Calculated properties

Compound & Case & Method & Remark & Initial-state In 1s core-level binding energy shift relative to the In average in the defect-free film [eV] & Initial-state contribution to the In 1s binding energy shift, referenced to the same atom with no defect present [eV] \\
\hline
low-density a-InGaZnO$_{4}$ (ρ = 4.75 g/cm³) & In atom (bonded to 5 O; 3.63 Å from the defect) at interstitial H (charge -1; as a hydroxyl; nearest metals Zn at 2.5 Å, Zn at 2.5 Å, Zn at 3.2 Å, Ga at 3.6 Å and In at 3.6 Å) & r²SCAN & not checked against measurements; a learned potential made the glass; metals trap two of the electrons, and in HSE06 such forms are almost never as stable as charge +1; without the cell's charged background, about 0.2 eV higher per unit of positive charge; with the core hole its sign may differ & -0.14 & -0.05 \\